Computed values

Ti3Rh5 in Pbam, (100) surface, ending in Rh over Ti by r2SCAN → E_vac − E_F 4.08 eV
tetragonal Sc₃MgRh₂(101) surface in P4/mmm, outermost layer ScMg, subsurface Sc by r2SCAN → E_vac − E_F 3.35 eV
orthorhombic RuAl₆(001) surface in Cmcm, outermost layer 2 Al, subsurface Al by r2SCAN → E_vac − E_F 4.58 eV
rhombohedral ZrTiN₂(101̄1) surface in R3̄m, outermost layer N, subsurface Ti by r2SCAN → E_vac − E_F 4.40 eV
hexagonal GdAuSn(0001) surface in P6₃mc, outermost layer a half-occupied layer of Gd, subsurface Au by r2SCAN → E_vac − E_F 2.49 eV
cubic Nd₃Au₃Bi₄(100) surface in I4̄3d, outermost layer 2 Bi, subsurface Nd₂Au₂ by r2SCAN+rVV10 → E_vac − E_F 3.94 eV
orthorhombic MgNiIr(101) surface in Imma, outermost layer Mg, subsurface NiIr₂ by r2SCAN → E_vac − E_F 3.13 eV
cubic MgTiCo₄(100) surface in F4̄3m, outermost layer 2 Co, subsurface Ti by r2SCAN → E_vac − E_F 4.32 eV
orthorhombic Rh₂GeSb(011) surface in Pmc2₁, outermost layer Sb, subsurface RhSb by r2SCAN → E_vac − E_F 4.85 eV
hexagonal Ti₅CuSb₃(101̄1) surface in P6₃/mcm, outermost layer a half-occupied layer of Ti₂Cu, subsurface Sb by r2SCAN → E_vac − E_F 3.97 eV
hexagonal Ta₄Zn₃(101̄0) surface in P6/mmm, outermost layer a half-occupied layer of Ta, subsurface 2 Zn by r2SCAN → E_vac − E_F 4.45 eV
La2C2Cl in C2/c, (001) surface, ending in La over C by r2SCAN → E_vac − E_F 2.49 eV